Simulation summary

Crystal & Space group & System & Theory & Remark & Result \\
\hline
CsLi3Ta4S12 & Im-3 & - & DFT (r2SCAN) & - & volume 20 Å³/atom \\
Ca$_3$Hg$_2$As$_4$ & C2/m, monoclinic & - & DFT (PBEsol) & - & formation energy -0.7 eV/atom \\
CuNi$_3$Sn$_2$Sb & Cm, monoclinic & (010) face, 8.0 Å thick & hybrid DFT (HSE06) & - & work function 4.6 eV \\
PtZn$_3$ & Pm$\bar{3}$m, cubic & neutral missing Pt atom, supercell of 32 atoms & DFT (r2SCAN) & - & density of states within about 0.4 eV of the Fermi level 0.293 states/eV per atom \\
ordered FeGa$_{0.25}$Al$_{0.75}$ & Pmmm, orthorhombic & Ni incorporated on the Fe sublattice (next to 6 Al and 2 Ga), 1 out of 16 & DFT (LDA) & - & density of states within about 0.4 eV of the Fermi level 1.075 states/eV per atom; spin polarisation near the Fermi level -48.85 %; net spin moment of the cell 8.992 μB; largest spin moment on one atom 0.903 μB \\
YScMn$_2$CSi$_2$ & Cm, monoclinic & (010) face, 5.5 Å thick & DFT (PBEsol) & - & calculated band gap 0.0 eV \\
La5Pb3C & P63/mcm & - & BEEF-vdW & - & density of states within about 0.4 eV of the Fermi level 0.872 states/eV per atom \\
NbMnRuIr & F$\bar{4}$3m, cubic & neutral Ir on the Ru site, 32-atom supercell, elemental reference states & DFT (r2SCAN) & - & formation energy -0.1 eV \\
SmZn$_2$Al$_2$ & I4/mmm, tetragonal & - & hybrid DFT (HSE06) & not the ground state & calculated band gap 0.0 eV \\
Ga$_2$Te$_3$Se$_2$ & C2/m, monoclinic & - & r²SCAN+D4 & - & electron effective mass 0.38 m_e \\
In$_5$GaP$_3$As$_3$ & Pmm2, orthorhombic & N incorporated on the P sublattice (site 3 of 3), 1 out of 6 & SevenNet-0+D3(BJ) (machine-learned potential) & - & substitution energy 1.3 eV \\
ordered Na$_{0.5}$Li$_{0.5}$NbSe$_2$ & P$\bar{3}$m1, trigonal & (10$\bar{1}$0) face, 6.1 Å thick & DFT (r2SCAN) & - & ionization potential 4.6 eV \\